DFT results

Formula & Space group & Case & Theory & Remark & Result \\
\hline
orthorhombic ScBiO4 & Cmmm & - & r²SCAN & - & modulus of rigidity (Hill average) 79.32 GPa; aggregate Young's modulus Y (VRH) 205.2 GPa; polycrystalline Poisson's ratio ν (Hill average) 0.294; polycrystalline longitudinal sound velocity 6.306 km/s; transverse acoustic velocity v_T in polycrystalline form 3.408 km/s; Debye temperature from elastic constants 483.0 K \\
TaV3Ga2C2 & P3m1 & - & r2SCAN+D3(BJ)-ATM & doubtful: it includes the strain energy of another functional's geometry & ΔH_f -0.60 eV atom⁻¹ \\
tetragonal Ga2PBi & I-42d & - & r²SCAN & - & ΔH_f -0.21 eV atom⁻¹ \\
spinel ZnGa2O4 & Fd-3m & Hf substituting for Ga, 1 in 8 & HSE & - & computed largest E_g near the Fermi energy 3.865 eV; computed E_LUMO − E_HOMO 0.000 eV \\
rhombohedral LiSr3IrO6 & R-3c & Ni_Ir center, substitution level 1/4 & r²SCAN & - & ΔE_sub 0.08 eV \\
monoclinic Ge3Si & P2_1/m & P_Ge center (site 1 of 3), substitution level 1/48 & GGA-PBEsol & - & computed E_LUMO − E_HOMO 0.000 eV \\
orthorhombic In2GaP3 & Pmm2 & - & r²SCAN & - & cell parameter a 4.059 Å; unit-cell parameter b 12.20 Å; c-axis length 5.762 Å \\
orthorhombic ZrPd2Cu(0 0 1) surface & Pmmn & 9.7 Å thick & GGA-PBEsol & - & work function Φ 3.85 eV \\
tetragonal SnGe7 & P-4m2 & neutral Vac_Ge center (site 4 of 4), 32-site supercell, μ_Sn at the Sn-rich limit & r2SCAN+SOC & doubtful: it includes the strain energy of another functional's geometry & defect formation energy 2.81 eV \\
triclinic In5AlNP5 & P1 & O_N center, substitution level 1/4 & r2SCAN+D3(BJ)-ATM & doubtful: it includes the strain energy of another functional's geometry & ΔE_sub -2.53 eV \\
monoclinic Pd6ZnIn5(0 1 0) surface & C2/m & 20.5 Å thick & r²SCAN & - & specific surface energy 0.85 J m⁻² \\
tetragonal ZrCoSi(1 0 0) surface & P4/nmm & 9.3 Å thick & r2SCAN+rVV10 & - & specific surface energy 2.69 J m⁻² \\
monoclinic CsRbAg2SSe & Pm & - & GGA-PBEsol & doubtful: it relaxed to a cell whose proportions differ from the given one's by over 8% & mean atomic volume 35.9 Å³/atom \\
cubic CoGaSn & F-43m & Si_Ga center, substitution level 1/8 & r²SCAN & - & cell parameter a 5.863 Å; ⟨d⟩ from the doped site to its 4 NNs 2.449 Å; volumetric strain based on volume per atom -0.727 % \\
orthorhombic Ag4Cu(1 0 0) surface & Cmcm & 4.0 Å thick & HSE & - & work function Φ 4.36 eV \\
orthorhombic Co2Ni3As2(0 1 0) surface & Ibam & 11.0 Å thick & r²SCAN & - & computed band gap 0.00 eV \\
Sr2MgAg & P4/mmm & (110) surface, 5.5 Å film & mBEEF & doubtful: it includes the strain energy of another functional's geometry & specific surface energy 0.41 J m⁻² \\
tetragonal Zr2Ni2Sn & P4_2/mnm & - & SOGGA & - & DOS near E_F (about ±0.4 eV) 0.572 states/eV per atom \\
tetragonal Ti5In4Al(1 0 1) surface & P4/mmm & 11.6 Å thick & HSEsol & - & computed band gap 0.00 eV \\
tetragonal Rh2InSn(1 0 0) surface & I4/mmm & 4.4 Å thick & rev-vdW-DF2 & - & work function Φ 4.74 eV \\
cubic Fr2ScAgCl6 & Fm-3m & - & GGA-PBEsol & - & mean atomic volume 27.9 Å³/atom \\
triclinic Li2TlMnBr6(1 0 0) surface & P-1 & 5.2 Å thick & PBEsol+DMFT & - & maximum dynamically screened moment of a d shell in the paramagnetic state 4.200 μB; largest equal-time local magnetic moment of any d shell 4.285 μB \\
Li2CuTaTe4 & P-42m & - & r²SCAN & - & mean atomic volume 32.7 Å³/atom \\
La2Pd4Ga3Si & C222 & Hg substituting for Ga (4-fold site), 1 in 9 & r2SCAN+D3(BJ) & doubtful: it includes the strain energy of another functional's geometry & ΔE_sub 1.05 eV \\
cubic Ce2SO3 & Pn-3m & - & SevenNet-0 (machine-learned potential) & - & maximum zone-centre vibrational frequency of the computational cell 403.0 cm^-1 \\
Mn3SnGe2 & P6/mmm & In substituting for Ge, 1 in 12 & GGA-PBEsol & - & ΔE_sub 1.19 eV \\
monoclinic Zr2TiSe3Te3 & Cm & Br_Se center (next to 3 Zr), substitution level 1/9 & r2SCAN+D3(BJ) & - & cell parameter a 14.44 Å; unit-cell parameter b 3.817 Å; c-axis length 9.445 Å; ⟨d⟩ from the doped site to its 3 NNs 2.831 Å; volumetric strain based on volume per atom 0.588 % \\
rhombohedral YSc2Pd4In & R-3m & Gd_Y center, substitution level 1/4 & r²SCAN & - & ΔE_sub 0.29 eV \\
rhombohedral Y2Ga3Al3 & R-3m & - & MS0 & - & DOS near E_F (about ±0.4 eV) 0.341 states/eV per atom \\
rhombohedral YRh2PdGa4(11-20) surface & R-3m & 8.4 Å thick & HSE & - & DOS near E_F (about ±0.2 eV) 0.377 states/eV per atom \\
monoclinic Cd2Zn4S2Te3Se & Cm & - & Stillinger-Weber (force field) & - & transverse acoustic velocity v_T in polycrystalline form 2.404 km/s; Debye temperature from elastic constants 269.0 K \\
monoclinic CdAl4Sb3AsSe & Pm & - & B1WC & - & median optical transition energy 4.555 eV \\